| Compound | Case | Functional | Remark | Core-level O 1s binding-energy shift (relative to its element's mean in the defect-free film) [eV] |
|---|---|---|---|---|
| InGaZnO4 in the amorphous phase | O atom (neighbours Zn at 1.97 Å (which has 4 O), Ga at 1.99 Å (5 O), In at 2.13 Å (5 O), Zn at 2.16 Å (5 O)), non-defective cell, melt-quench realization 2 | HSE06 ΔSCF on r²SCAN geometries | not checked against measurements; a learned potential made the glass | -0.11 |